When ReAlSi (P4/mmm) is calculated with r2SCAN, the G-modulus is 179.1 GPa and the Young's modulus is 426 GPa.
When UPtSb (Imm2) is calculated with PBE, the formation energy is -0.5 eV atom⁻¹.